formula  space group  case  method  remark  result
Bi4P2Te5Se  P3m1  -2% biaxial strain in the (10-10) plane  MACE-MPA-0 (machine-learned potential)  -  E_strain 0.285 meV atom⁻¹; average in-plane stress (σxx + σyy)/2 (tensile > 0) -0.537 GPa
CdZnSn2O6  R3  +1% biaxial strain in the (0001) plane, other dimensions held  DFT (PBE)  -  E_strain 2.590 meV atom⁻¹; average in-plane stress (σxx + σyy)/2 (tensile > 0) 3.532 GPa
ordered TiSi0.75Ge0.25  P2/m  +0.8% uniaxial deformation along [001]  SevenNet-l3i5 (machine-learned potential)  doubtful  E_strain 0.255 meV atom⁻¹; uniaxial stress σ (positive in tension) 0.710 GPa
KLaTi2O6  Amm2  (001)-plane biaxial strain: -2%  DFT (PBEsol)  -  E_strain 12.37 meV atom⁻¹; average in-plane stress (σxx + σyy)/2 (tensile > 0) -8.372 GPa
CuAu-type CuInSe2  -  +1% uniaxial deformation along [001]  optB88-vdW  -  E_strain 0.256 meV atom⁻¹; uniaxial stress σ (positive in tension) 0.306 GPa
LaB3O6  C2/c  +2.4% biaxial strain in the (001) plane, other dimensions held  PET-OMAD-S (machine-learned potential)  -  E_strain 6.636 meV atom⁻¹; average in-plane stress (σxx + σyy)/2 (tensile > 0) 3.163 GPa
YRh3C  Pm-3m  +3% [111] uniaxial strain, lateral dimensions fixed  DFT (PBEsol)  -  E_strain 12.26 meV atom⁻¹; uniaxial stress σ (positive in tension) 9.230 GPa
Cu2CoPtAl4  Cmmm  -2% biaxial strain in the (100) plane  MACE-MPA-0 (machine-learned potential)  doubtful: it relaxed to a cell whose proportions differ from the given one's by over 8%  E_strain 2.758 meV atom⁻¹; average in-plane stress (σxx + σyy)/2 (tensile > 0) -1.757 GPa
CaFe2O4  Cmcm  -2% uniaxial strain along [001]  DFT (PBEsol)  doubtful  E_strain 2.501 meV atom⁻¹
ordered Sc0.25In0.75N  Pm-3m  (001)-plane biaxial strain: -3%  SCAN  -  E_strain 26.89 meV atom⁻¹; average in-plane stress (σxx + σyy)/2 (tensile > 0) -11.92 GPa
Cs2RbTaO8  I-42m  ε_biax = +3% in the (001) plane, all other strains zero  SevenNet-0 (machine-learned potential)  -  E_strain 6.622 meV atom⁻¹; average in-plane stress (σxx + σyy)/2 (tensile > 0) 1.703 GPa
Ru5Pt3  Pmm2  -2% uniaxial strain along [100]  PET-OMAD-S (machine-learned potential)  -  E_strain 7.406 meV atom⁻¹; uniaxial stress σ (positive in tension) -8.837 GPa
ordered Sc0.5Ga0.5N  C2/m  ε_biax = +3% in the (001) plane, all other strains zero  PET-MAD-S 1.6 (machine-learned potential)  -  E_strain 28.66 meV atom⁻¹; average in-plane stress (σxx + σyy)/2 (tensile > 0) 13.53 GPa
Au6CdZrSe6  R3  (0001)-plane biaxial strain: +1.5%  DFT (PBEsol)  -  E_strain 0.711 meV atom⁻¹; average in-plane stress (σxx + σyy)/2 (tensile > 0) 0.385 GPa
YSc4N5  C2/m  +2% biaxial strain in the (001) plane  PET-OMat-S (machine-learned potential)  -  E_strain 11.49 meV atom⁻¹; average in-plane stress (σxx + σyy)/2 (tensile > 0) 7.284 GPa
In2B2P3As  Pmm2  ε_biax = +1.5% in the (100) plane, all other strains zero  PET-OMat-S (machine-learned potential)  -  E_strain 4.940 meV atom⁻¹; average in-plane stress (σxx + σyy)/2 (tensile > 0) 2.680 GPa